When the reaction Hf(OtBu)4 → C16H35HfO4* + H* (by C-H scission; Hf(OtBu)4 = tetrakis(tert-butoxo)hafnium) at a full inhibitor layer of butanethiol (bound by BuSH → C4H9S* + ½ H2; 5.7 per nm²) on bare Ru(0001) (1.57 nm² cell, gas at 10 Pa) is calculated with transition-state theory on rev-vdW-DF2//r2SCAN+rVV10 (remark: not checked against measurements; from a constrained structure, not a true saddle; the inhibitors move aside, over an unknown barrier; with estimated vibrations), the Arrhenius activation energy of the surface reaction starting from the adsorbed state at 250 °C is 4.91 eV, the log10 of the rate constant from the adsorbed state in s⁻¹ at 250 °C is -35.9 and the log10 of the reactive uptake coefficient at 250 °C is -51.5.

We ran r2SCAN+rVV10//rev-vdW-DF2 on the reaction Mo(C6H6)2(g) + 6 CH3CH(CH3)OH(g) → Mo(s) + 6 CH3C(CH3)O(g) + 6 C2H4(g) (remark: this method missed its lab check, putting depositions too far uphill) and found that its reaction energy from total electronic energies is 4.82 eV, its reaction free energy at 200 °C with each gas at 1 bar is -0.56 eV, its reaction free energy at 300 °C with each gas at 1 bar is -1.55 eV and its reaction free energy at 400 °C with each gas at 1 bar is -2.52 eV.

We ran rev-vdW-DF2 on a 4-layer stack of MoSe2 in AbA CaC AbA BcB stacking (sites lettered from the bottom, anions in capitals) (remark: not checked against measurements) and found that its Δz between the facing atomic planes of layers 1 and 2 (bottom layer = 1) is 3.156 Å, its Δz between the facing atomic planes of layers 2 and 3 (bottom layer = 1) is 3.156 Å and its Δz between the facing atomic planes of layers 3 and 4 (bottom layer = 1) is 3.154 Å.

When the gas-phase dissociative electron attachment e⁻ + AuMe(CO) → Au(CO) + CH3⁻ is calculated with CCSD(T)//ωB97X-D3(BJ) (remark: not checked against measurements), the minimum energy thermochemically required for the reaction at 0 K is 3.43 eV.

We ran HSE06 on r2SCAN geometries on a Zn atom (bonded to 4 O at 1.93 to 2.07 Å) in amorphous InGaZnO4 (defect-free, quenched sample 4) (remark: such values missed their lab check; a learned potential made the glass) and found that its ⁶⁷Zn NQCC (C_Q) is 17.7 MHz.

We ran ωB97M-V//ωB97X-D3(BJ) on gaseous InHI2 (name: hydridodiiodoindium) and found that its In(5p) character of the attached electron's orbital at the anion's equilibrium geometry is 35 %, its In(5s) character of the attached electron's orbital at the anion's equilibrium geometry is 26 %, its I(5p) character of the attached electron's orbital at the anion's equilibrium geometry is 24 %, its H(1s) character of the attached electron's orbital at the anion's equilibrium geometry is 9 %, its excess-electron MO fraction outside the free atoms' occupied AO shells (optimized anion) is 7 % and its r_rms of the extra electron's orbital in the relaxed anion is 2.3 Å.

We ran rev-vdW-DF2 on Ni adsorbed on free-standing monolayer 1T-HfS2 (remark: such values missed their lab check) and found that its (0/+) defect level above the top of the valence band is 0.08 eV, its donor ionization energy (0/+) is 1.14 eV and its (+1/0) transition level referenced to vacuum is -6.44 eV.

We ran r2SCAN with a full core hole on an O atom (neighbours Zn at 1.83 Å (which has 3 O), In at 2.09 Å (5 O), In at 2.11 Å (6 O); 2.98 Å from the defect) at an O vacancy (charge +2; the missing O was bonded to 2 In and 2 Zn; nearest metals Zn at 1.9 Å, In at 2.2 Å, In at 2.3 Å, Zn at 2.5 Å and In at 3.6 Å) in amorphous indium gallium zinc oxide with an atomic ratio of In:Ga:Zn = 3:1:2 (remark: such values missed their lab check; a learned potential made the glass) and found that its oxygen K-edge absorption threshold shift ΔE relative to the same atom in the absence of the defect is 0.14 eV and its ΔE_centroid (O K-edge XAS, relative to the same atom without the defect) is 0.06 eV.